DFT results

[LAK on r2SCAN geometries] amorphous InGaZnO₄ cooled from the melt at 270 K/ps, In atom (bonded to 6 O; 3.49 Å from the defect) at an O vacancy holding one H (charge +1; as H on metal; the missing O was bonded to 2 In and 1 Ga; nearest metals Ga at 1.9 Å, In at 2.1 Å, In at 2.5 Å, Ga at 3.5 Å and In at 3.5 Å) (remark: such values missed their lab check, which had only other elements; a learned potential made the glass): quadrupole coupling C_Q of ¹¹⁵In = -208 MHz